Calculated properties

O vacancy in the interfacial region of orthorhombic Hf0.5Zr0.5O2(100) on amorphous SiO2, 0.3 Å into the orthorhombic Hf0.5Zr0.5O2 from interface 1, at a site bonded to 1 Hf + 1 Si + 1 Zr
functional: HSE06
remark: one site in one model; a metastable level; this method missed its lab check
transition level above valence band of orthorhombic Hf0.5Zr0.5O2 (+2/+1): 4.64 eV
transition level below conduction band of orthorhombic Hf0.5Zr0.5O2 (+2/+1): 0.92 eV
transition level above valence band of amorphous SiO2 (+2/+1): 5.21 eV
transition level below conduction band of amorphous SiO2 (+2/+1): 2.26 eV
transition level above valence band of orthorhombic Hf0.5Zr0.5O2 (+1/0): 3.07 eV
transition level below conduction band of orthorhombic Hf0.5Zr0.5O2 (+1/0): 2.50 eV